DFT results

RuFe2Ni in P4/mmm, No. 123 by r2SCAN meta-GGA → density of states N(E) averaged over approximately EF ± 0.2 eV 1.217 states/eV per atom, Fermi-surface average of vF 2.133 10⁵ m/s, spin polarization ratio near the Fermi energy -24.54 %, maximum local spin moment 3.021 Bohr magnetons
PdPtCo2O4 in C2/m, No. 12 by RPBE → density of states N(E) averaged over approximately EF ± 0.2 eV 0.168 states/eV per atom
WMoB in P3m1, No. 156 by revTPSS → density of states N(E) averaged over approximately EF ± 0.2 eV 0.400 states/eV per atom, Fermi-surface average of vF 5.831 10⁵ m/s
Zr4Mo2BN in P-3m1 by DFT (PBE) → density of states N(E) averaged over approximately EF ± 0.2 eV 0.879 states/eV per atom
Ni6SbTe2 in I4mm, No. 107, -1% biaxial strain in the (110) plane by DFT (PBEsol) → density of states N(E) averaged over approximately EF ± 0.2 eV 0.672 states/eV per atom
LaZn2 in P6/mmm, No. 191, at 3 GPa by DFT (PBEsol) → density of states N(E) averaged over approximately EF ± 0.2 eV 0.691 states/eV per atom, Fermi-surface average of vF 4.669 10⁵ m/s
Mo7Ag in C2/m, No. 12, +2% biaxial strain in the (001) plane, other dimensions held by DFT (PBEsol) → density of states N(E) averaged over approximately EF ± 0.2 eV 0.708 states/eV per atom, E_strain 20.61 meV per atom, avg. in-plane stress (+ = tension) 10.51 GPa
TaV2 Laves phase in Fd-3m, No. 227, +2% uniaxial strain along [001] by r2SCAN meta-GGA → density of states N(E) averaged over approximately EF ± 0.2 eV 1.514 states/eV per atom, E_strain 2.149 meV per atom, uniaxial tensile stress (negative in compression) 2.682 GPa
NaCl-type HgS by PBE+D3(BJ) → density of states N(E) averaged over approximately EF ± 0.2 eV 0.447 states/eV per atom, Fermi-surface average of vF 5.596 10⁵ m/s, total energy with respect to the P3221 structure 113.1 meV per atom
Pt3PdSi4 in Pm, No. 6, +2% uniaxial strain along [100], other dimensions held by DFT (PBE) → density of states N(E) averaged over approximately EF ± 0.2 eV 0.255 states/eV per atom, E_strain 4.671 meV per atom, uniaxial tensile stress (negative in compression) 4.826 GPa
CsCl-type PdMg in Pm-3m by r2SCAN meta-GGA → density of states N(E) averaged over approximately EF ± 0.2 eV 0.430 states/eV per atom, Fermi-surface average of vF 8.255 10⁵ m/s, melting temperature Tm 1633 K
Y2PtZn in P4/mmm, No. 123 by r2SCAN meta-GGA → density of states N(E) averaged over approximately EF ± 0.2 eV 0.530 states/eV per atom, Fermi-surface average of vF 5.147 10⁵ m/s
ZrSeTe, sheet by DFT (PBEsol) → density of states N(E) averaged over approximately EF ± 0.2 eV 0.272 states/eV per atom
CoAl in P-6m2 by DFT (PBEsol) → density of states N(E) averaged over approximately EF ± 0.2 eV 0.643 states/eV per atom, Fermi-surface average of vF 4.489 10⁵ m/s, spin polarization ratio near the Fermi energy -14.21 %, maximum local spin moment 0.683 Bohr magnetons
InGaTiAs3 in P3m1, No. 156 by WC → density of states N(E) averaged over approximately EF ± 0.2 eV 0.534 states/eV per atom, spin polarization ratio near the Fermi energy 72.72 %, maximum local spin moment 0.636 Bohr magnetons
TaMoSi2 in R-3m, No. 166 by DFT (PBE) → density of states N(E) averaged over approximately EF ± 0.2 eV 0.911 states/eV per atom, Fermi-surface average of vF 3.652 10⁵ m/s
dhcp Pd in P6_3/mmc, No. 194, started as P63/mmc by LDA (VWN) → density of states N(E) averaged over approximately EF ± 0.2 eV 2.251 states/eV per atom, Fermi-surface average of vF 2.266 10⁵ m/s
A15 Mo3Ga in Pm-3n by DFT (PBEsol) → density of states N(E) averaged over approximately EF ± 0.2 eV 0.462 states/eV per atom
Nb3ZrCN3 in Pm, No. 6 by r2SCAN meta-GGA → density of states N(E) averaged over approximately EF ± 0.2 eV 0.367 states/eV per atom
AlBAs2 in C2/m, No. 12 by DFT-LDA → density of states N(E) averaged over approximately EF ± 0.2 eV 0.108 states/eV per atom
NbWGeSi3 in Amm2, No. 38 by PW91 → density of states N(E) averaged over approximately EF ± 0.2 eV 0.277 states/eV per atom
Ru in Fm-3m by TPSS → density of states N(E) averaged over approximately EF ± 0.2 eV 1.071 states/eV per atom, Fermi-surface average of vF 6.848 10⁵ m/s
Pb2TiRuO6 in Pmm2, No. 25 by vdW-DF-cx (remark: doubtful: the k-mesh, or the interpolation on it, may be too coarse) → density of states N(E) averaged over approximately EF ± 0.2 eV 0.390 states/eV per atom, spin polarization ratio near the Fermi energy 18.84 %
ZrIr2 in Fd-3m by DFT-LDA → density of states N(E) averaged over approximately EF ± 0.2 eV 0.966 states/eV per atom